{"formula": "As2 Na1 O7 Sc1", "sg": "C2", "xc": "r²SCAN", "density of states effective mass for electrons [m_e]": 0.57, "effective density of states at the conduction band edge at 300 K [per cm³]": 1.1e+19, "energy difference between the first and second conduction bands [eV]": 1.09, "mh [m_e]": 4.3, "hole density-of-states effective mass [m_e]": 6.3, "Nv at 300 K [per cm³]": 4e+20}
{"formula": "Ce1 O6 Sb1 Ti1", "sg": "P312", "xc": "r2SCAN+U", "density of states effective mass for electrons [m_e]": 1.2, "effective density of states at the conduction band edge at 300 K [per cm³]": 3.2e+19, "CB1–CB2 separation within the CBM spin channel [eV]": 0.64, "exchange splitting between the conduction band minima of the two spin channels [eV]": 0.01, "hole density-of-states effective mass [m_e]": 30, "Nv at 300 K [per cm³]": 4.2e+21}
{"formula": "K3CrF6", "sg": "Fm-3m", "xc": "r2SCAN+U", "density of states effective mass for electrons [m_e]": 6.0, "effective density of states at the conduction band edge at 300 K [per cm³]": 3.7e+20, "CB1–CB2 separation within the CBM spin channel [eV]": 0.03, "exchange splitting between the conduction band minima of the two spin channels [eV]": 0.69, "mh [m_e]": 23, "hole density-of-states effective mass [m_e]": 27}
{"formula": "Cs3 F8 Hg2 K1", "sg": "P-3m1", "xc": "r²SCAN", "density of states effective mass for electrons [m_e]": 0.81, "effective density of states at the conduction band edge at 300 K [per cm³]": 1.8e+19, "energy difference between the first and second conduction bands [eV]": 1.14, "mh [m_e]": 7.8, "hole density-of-states effective mass [m_e]": 16, "Nv at 300 K [per cm³]": 1.6e+21}
{"formula": "Cl6 Ga2 Zr1", "sg": "P21/c", "xc": "r2SCAN+rVV10", "density of states effective mass for electrons [m_e]": 2.5, "effective density of states at the conduction band edge at 300 K [per cm³]": 1e+20, "energy difference between the first and second conduction bands [eV]": 0.07, "mh [m_e]": 1.9, "hole density-of-states effective mass [m_e]": 3.7, "Nv at 300 K [per cm³]": 1.8e+20}
{"formula": "Al1 Ga7 Sb8", "sg": "F-43m", "xc": "r2SCAN+rVV10", "density of states effective mass for electrons [m_e]": 0.048, "effective density of states at the conduction band edge at 300 K [per cm³]": 2.6e+17, "energy difference between the first and second conduction bands [eV]": 0.08, "mh [m_e]": 0.28, "hole density-of-states effective mass [m_e]": 0.99, "Nv at 300 K [per cm³]": 2.5e+19}
{"formula": "K1 La1 O2", "sg": "R-3m", "xc": "r²SCAN", "density of states effective mass for electrons [m_e]": 1.9, "effective density of states at the conduction band edge at 300 K [per cm³]": 6.5e+19, "energy difference between the first and second conduction bands [eV]": 1.41, "mh [m_e]": 3.2, "hole density-of-states effective mass [m_e]": 12, "Nv at 300 K [per cm³]": 1e+21}
{"formula": "N2 Nb1 O1 Y1", "sg": "Pmc21", "xc": "r²SCAN", "density of states effective mass for electrons [m_e]": 3.0, "effective density of states at the conduction band edge at 300 K [per cm³]": 1.3e+20, "energy difference between the first and second conduction bands [eV]": 0.41, "mh [m_e]": 1.2, "hole density-of-states effective mass [m_e]": 2.4, "Nv at 300 K [per cm³]": 9.6e+19}
{"formula": "K1 Na2 Rb1 S2", "sg": "P4mm", "xc": "r2SCAN+rVV10", "density of states effective mass for electrons [m_e]": 0.31, "effective density of states at the conduction band edge at 300 K [per cm³]": 4.4e+18, "energy difference between the first and second conduction bands [eV]": 1.20, "mh [m_e]": 2.4, "hole density-of-states effective mass [m_e]": 4.5, "Nv at 300 K [per cm³]": 2.4e+20}
{"formula": "Am1 Br6 Fr1", "sg": "R-3m", "xc": "r2SCAN+rVV10", "density of states effective mass for electrons [m_e]": 2.8, "effective density of states at the conduction band edge at 300 K [per cm³]": 1.2e+20, "CB1–CB2 separation within the CBM spin channel [eV]": 0.09, "mh [m_e]": 1.6, "hole density-of-states effective mass [m_e]": 2.0, "Nv at 300 K [per cm³]": 7.2e+19}
{"formula": "Cu1 Fr1 Np1 Se3", "sg": "Cmcm", "xc": "r2SCAN+rVV10", "density of states effective mass for electrons [m_e]": 5.5, "effective density of states at the conduction band edge at 300 K [per cm³]": 3.2e+20, "CB1–CB2 separation within the CBM spin channel [eV]": 0.01, "mh [m_e]": 1.5, "hole density-of-states effective mass [m_e]": 3.6, "Nv at 300 K [per cm³]": 1.7e+20}
{"formula": "barium orthogermanate", "sg": "Pna21", "xc": "r²SCAN", "density of states effective mass for electrons [m_e]": 0.43, "effective density of states at the conduction band edge at 300 K [per cm³]": 7e+18, "energy difference between the first and second conduction bands [eV]": 0.38, "mh [m_e]": 15, "hole density-of-states effective mass [m_e]": 9.6, "Nv at 300 K [per cm³]": 7.5e+20}
{"formula": "iron(III) selenate", "sg": "R-3", "xc": "r2SCAN+U", "density of states effective mass for electrons [m_e]": 15, "effective density of states at the conduction band edge at 300 K [per cm³]": 1.5e+21, "CB1–CB2 separation within the CBM spin channel [eV]": 0.00, "exchange splitting between the conduction band minima of the two spin channels [eV]": 0.01, "mh [m_e]": 25, "hole density-of-states effective mass [m_e]": 15}
{"formula": "Ag2 Cd1 S2 Se2 Sn1", "sg": "Fmm2", "xc": "r2SCAN+rVV10", "density of states effective mass for electrons [m_e]": 0.085, "effective density of states at the conduction band edge at 300 K [per cm³]": 6.2e+17, "energy difference between the first and second conduction bands [eV]": 2.18, "mh [m_e]": 0.53, "hole density-of-states effective mass [m_e]": 1.1, "Nv at 300 K [per cm³]": 2.8e+19}
{"formula": "Br8 Cd1 Rb3 Tl3", "sg": "R-3m", "xc": "r2SCAN+rVV10", "density of states effective mass for electrons [m_e]": 0.88, "effective density of states at the conduction band edge at 300 K [per cm³]": 2.1e+19, "energy difference between the first and second conduction bands [eV]": 0.45, "mh [m_e]": 1.8, "hole density-of-states effective mass [m_e]": 5.6, "Nv at 300 K [per cm³]": 3.3e+20}
{"formula": "Co1 Cu2 Ho1 O7 Ra2", "sg": "Pmmm", "xc": "r2SCAN+U", "density of states effective mass for electrons [m_e]": 2.2, "effective density of states at the conduction band edge at 300 K [per cm³]": 8.1e+19, "CB1–CB2 separation within the CBM spin channel [eV]": 0.01, "mh [m_e]": 0.58, "hole density-of-states effective mass [m_e]": 2.9, "Nv at 300 K [per cm³]": 1.2e+20}